crystal  space group  method  remark  B_0 [GPa]
Ni2CuSb  P4/mmm  DFT-PBEsol  -  169
cubic Y3Tl  Pm-3m  HISS  -  43
trigonal Hf3NbC2Si2  P3m1  PET-OMat-S (machine-learned potential)  -  170
rhombohedral NiHgF6  R-3  SevenNet-l3i5+D3(BJ) (machine-learned potential)  -  33
tetragonal CoPt4Fe3  I4/mmm  DFT (r2SCAN)  not the ground state  215
hexagonal V4AuAlSi2  P-6m2  hybrid DFT (HSE06)  -  142
monoclinic NaAuTe2  C2/m  MACE-MPA-0 (machine-learned potential)  doubtful: it relaxed to a cell whose proportions differ from the given one's by over 8%  21
monoclinic BeCdHgTe3  Cm  hybrid DFT (HSE06)  -  45
tetragonal FeCo2PdNi4  P-4m2  SevenNet-l3i5 (machine-learned potential)  -  205
orthorhombic Cr2MoCo5  Cmmm  DFT (r2SCAN)  -  282
orthorhombic Ca2MgCo2  Immm  PET-OMat-S (machine-learned potential)  -  51
cubic Li6PO5I  F-43m  DFT (LDA)  -  68